Calculated properties

r²SCAN + T-matrix and Boltzmann transport predicts that Nb at the Si position in 4H-carborundum (4H, Si(k) site, neutral charge state, 1 unpaired electron, defect concentration 1 × 10²⁰ cm⁻³) (remark: this method missed its lab check; leaves out scattering by the defect's spin or reorientation; rough, as its electronic state depends on the k-points; the force constants are rough) has an average phonon-defect relaxation rate 1/τ at 2 THz, force-constant change only of 0.42 ns⁻¹, an average phonon-defect relaxation rate 1/τ at 3 THz, force-constant change only of 2.6 ns⁻¹, an average phonon-defect relaxation rate 1/τ at 4 THz, force-constant change only of 13 ns⁻¹, an average phonon-defect relaxation rate 1/τ at 6 THz, force-constant change only of 230 ns⁻¹, an average phonon-defect relaxation rate 1/τ at 8 THz, force-constant change only of 110 ns⁻¹ and an average phonon-defect relaxation rate 1/τ at 12 THz, force-constant change only of 61 ns⁻¹.